Mg2PdAuAl in C2/c / HSE06 (remark: doubtful) / enthalpy of mixing ΔH_mix from the Immm end members Mg₂Pd₂Al and Mg₂Au₂Al: -15.34 meV per atom